DFT results

With scalar-relativistic MP2, we obtain for an isolated neutral Ar–Ga atom pair (lowest electronic state found, head-on collision, by centre-of-mass energy) (remark: not checked against measurements) a distance of closest approach r<sub>0</sub> at E = 1 eV of 2.262 Å, a distance of closest approach r<sub>0</sub> at E = 3 eV of 1.926 Å, a distance of closest approach r<sub>0</sub> at E = 10 eV of 1.576 Å, a distance of closest approach r<sub>0</sub> at E = 30 eV of 1.284 Å, a distance of closest approach r<sub>0</sub> at E = 100 eV of 0.976 Å and a distance of closest approach r<sub>0</sub> at E = 300 eV of 0.722 Å. With scalar-relativistic r²SCAN, we obtain for an isolated neutral P–Cd atom pair (lowest electronic state found, head-on collision, by centre-of-mass energy) (remark: not checked against measurements) a distance of closest approach r<sub>0</sub> at E = 1000 eV of 0.551 Å and a distance of closest approach r<sub>0</sub> at E = 3000 eV of 0.3748 Å. Calculations on an isolated neutral Cd–Os atom pair (lowest electronic state found, head-on collision, by centre-of-mass energy) with scalar-relativistic r²SCAN (remark: not checked against measurements; lacks spin-orbit coupling, which matters here) yield a distance of closest approach r<sub>0</sub> at E = 1 eV of 2.146 Å, a distance of closest approach r<sub>0</sub> at E = 3 eV of 2.008 Å, a distance of closest approach r<sub>0</sub> at E = 10 eV of 1.775 Å, a distance of closest approach r<sub>0</sub> at E = 30 eV of 1.520 Å and a distance of closest approach r<sub>0</sub> at E = 100 eV of 1.230 Å. With scalar-relativistic Hartree-Fock, we obtain for an isolated neutral S–Rb atom pair (lowest electronic state found, head-on collision, by centre-of-mass energy) (remark: not checked against measurements) a distance of closest approach r<sub>0</sub> at E = 1 eV of 2.144 Å, a distance of closest approach r<sub>0</sub> at E = 3 eV of 1.981 Å, a distance of closest approach r<sub>0</sub> at E = 10 eV of 1.685 Å, a distance of closest approach r<sub>0</sub> at E = 30 eV of 1.363 Å, a distance of closest approach r<sub>0</sub> at E = 100 eV of 1.060 Å and a distance of closest approach r<sub>0</sub> at E = 300 eV of 0.778 Å. With scalar-relativistic LDA, we obtain for an isolated neutral Na–Se atom pair (lowest electronic state found, head-on collision, by centre-of-mass energy) (remark: not checked against measurements) a distance of closest approach r<sub>0</sub> at E = 1 eV of 1.782 Å, a distance of closest approach r<sub>0</sub> at E = 3 eV of 1.664 Å, a distance of closest approach r<sub>0</sub> at E = 10 eV of 1.432 Å, a distance of closest approach r<sub>0</sub> at E = 30 eV of 1.157 Å, a distance of closest approach r<sub>0</sub> at E = 100 eV of 0.886 Å and a distance of closest approach r<sub>0</sub> at E = 300 eV of 0.674 Å. Calculations on an isolated pair of neutral P and Fe atoms (lowest electronic state found, head-on collision, by centre-of-mass energy) with scalar-relativistic ωB97M-V (remark: not checked against measurements) yield a distance of closest approach r<sub>0</sub> at E = 1 eV of 1.622 Å, a distance of closest approach r<sub>0</sub> at E = 3 eV of 1.523 Å, a distance of closest approach r<sub>0</sub> at E = 10 eV of 1.347 Å, a distance of closest approach r<sub>0</sub> at E = 30 eV of 1.134 Å, a distance of closest approach r<sub>0</sub> at E = 100 eV of 0.886 Å and a distance of closest approach r<sub>0</sub> at E = 300 eV of 0.681 Å. With scalar-relativistic MP2, we obtain for the F + F system (two neutral atoms in free space) (lowest electronic state found, head-on collision, by centre-of-mass energy) (remark: not checked against measurements) a distance of closest approach r<sub>0</sub> at E = 1 eV of 1.112 Å, a distance of closest approach r<sub>0</sub> at E = 3 eV of 1.051 Å, a distance of closest approach r<sub>0</sub> at E = 10 eV of 0.935 Å, a distance of closest approach r<sub>0</sub> at E = 30 eV of 0.792 Å, a distance of closest approach r<sub>0</sub> at E = 100 eV of 0.614 Å and a distance of closest approach r<sub>0</sub> at E = 1000 eV of 0.2804 Å. Calculations on an isolated neutral Ne–Ga atom pair (lowest electronic state found, head-on collision, by centre-of-mass energy) with scalar-relativistic CCSD(T) (remark: not checked against measurements) yield a distance of closest approach r<sub>0</sub> at E = 1 eV of 1.977 Å, a distance of closest approach r<sub>0</sub> at E = 3 eV of 1.647 Å, a distance of closest approach r<sub>0</sub> at E = 10 eV of 1.338 Å, a distance of closest approach r<sub>0</sub> at E = 30 eV of 1.099 Å, a distance of closest approach r<sub>0</sub> at E = 100 eV of 0.860 Å and a distance of closest approach r<sub>0</sub> at E = 1000 eV of 0.4239 Å.